Computed values

According to BEEF-vdW on rescaled rev-vdW-DF2 geometries, Ag in place of one Si atom in the top plane of the Ru/Si-terminated CsCl-type RuSi(110) surface (remark: the same calculation in rev-vdW-DF2 missed its lab check on pure metals) has an energy to replace one silicon atom with silver using the elemental solids as reservoirs of 1.29 eV and an energy of the impurity at this site relative to the same kind of site 4.2 Å deep (negative means more stable here) of -1.65 eV.
According to rev-vdW-DF2, S in place of one Nb atom 0.7 Å below the Si-terminated NbSi2(10-12) surface (S relaxes off the site) (remark: this method missed its lab check on pure metals) has an E_sub (S from H2S(g) − H2(g), Nb to Nb(s)) of 0.90 eV and an energy of the impurity at this site relative to the same kind of site 4.1 Å deep (negative means more stable here) of -2.86 eV.
At the RPBE on rescaled rev-vdW-DF2 geometries level, Cu in place of one Ru atom 4.2 Å below the Al/Ru-terminated RuAl(110) surface (remark: the same calculation in rev-vdW-DF2 missed its lab check on pure metals) shows an energy to replace one ruthenium atom with copper using the elemental solids as reservoirs of 0.33 eV.
At the rev-vdW-DF2 level, ruthenium replacing one molybdenum atom 1.2 Å beneath the silicon-terminated (10-11) face of hexagonal MoSi2 (remark: this method missed its lab check on pure metals) shows an energy to replace one molybdenum atom with ruthenium using the elemental solids as reservoirs of -0.34 eV and an energy of the impurity at this site relative to the same kind of site 4.6 Å deep (negative means more stable here) of -0.53 eV.
According to RPBE on r2SCAN geometries, Ir on Ta's site in amorphous Ta50Si20N30 (mean over sites) (remark: not checked against measurements; a learned potential made the glass) has a site-substitution energy against elemental bulk Ir and Ta of 0.91 eV.
According to RPBE on r2SCAN geometries, Hf substituted at the W position in non-crystalline W2N (unweighted average over sites) (remark: not checked against measurements; a learned potential made the glass) has a site-substitution energy against elemental bulk Hf and W of -0.64 eV.
According to rev-vdW-DF2, substitutional Hf at the Ta site 3.3 Å below the Si-terminated TaSi2(10-12) surface (remark: this method missed its lab check on pure metals) has an energy to replace one tantalum atom with hafnium using the elemental solids as reservoirs of -0.11 eV and an energy of the impurity at this site relative to the same kind of site 4.2 Å deep (negative means more stable here) of -0.07 eV.
At the BEEF-vdW on rescaled rev-vdW-DF2 geometries level, Si in place of one Mo atom 4.6 Å below the Mo(100) surface (remark: the same calculation in rev-vdW-DF2 missed its lab check on pure metals) shows an energy to replace one molybdenum atom with silicon using the elemental solids as reservoirs of -0.09 eV.